Computed values

| formula | space group | system | functional | remark | result |
|---|---|---|---|---|---|
| TaNbO5 | Pm, No. 6 | - | PBEsol | doubtful | directionally averaged hole effective mass (harmonic mean) 2.190 m0 |
| monoclinic hafnium(IV) oxide | - | - | PW91 | - | directionally averaged hole effective mass (harmonic mean) 2.401 m0 |
| LiH | Fm-3m | -1% uniaxial strain along [111] | LDA | - | calculated band gap Eg 2.52 eV |
| GeSi2 | C2/m, No. 12 | +2.4% [100] uniaxial strain | PBE0 | - | calculated band gap Eg 1.57 eV |